First-principles data

YMoN3(100) slab (Ama2, no. 40), 5.6 Å slab; PBEsol; electron affinity 3.1 eV
In3GaTe2Se2 (Pm, no. 6); rev-vdW-DF2; volume 32 Å³ per atom
MnAl (Pm-3m, no. 221); r2SCAN; lattice constant a 3.031 Å [lab value: a = 2.98 Å (CsCl type)]
V3Ni (Pm-3n), Bi substituting for Ni, 1 in 8; r2SCAN+rVV10; substitution energy 2.2 eV
ZrCuGeAs (P4/nmm), (100) surface, 5.5 Å film; LDA (remark: doubtful: it includes the strain energy of another functional's geometry); surface energy 1.9 J/m²
Zr3S4Te2 (P3m1, no. 156), neutral missing S atom (site 2 of 4), simulation box of 36 atoms; r2SCAN; density of states within about 0.4 eV of the Fermi level 0.305 states/eV per atom
TlAsSe3 (P21); HSEsol; calculated widest gap near the Fermi level 1.651 eV; calculated gap between filled and empty levels 1.651 eV
NbAu4(001) slab (I4/mmm, no. 139), 10.2 Å slab; OFR2; work function 5.0 eV
LaAg8Zn4 (I4/mmm, no. 139), Mg-on-Ag substitution (12-fold site), 12.5% Mg substitution; r2SCAN; density of states within about 0.4 eV of the Fermi level 0.378 states/eV per atom
Mo4Se3Te5 (Pm, no. 6), Sb-on-Se substitution (site 1 of 3), 1 out of 6; vdW-DF-C09 (remark: doubtful: it includes the strain energy of another functional's geometry); substitution energy 1.7 eV
wolframite-type InVO4 (P2/c), Cu substituting for In, 1 in 4; PBEsol+DMFT; largest lasting moment of a d shell in the paramagnet 0.895 μB; largest instantaneous moment of a d shell 1.109 μB
Hf2TaW3Sn2 (Cm, no. 8); PET-OMat-S (machine-learned potential); volume 19 Å³ per atom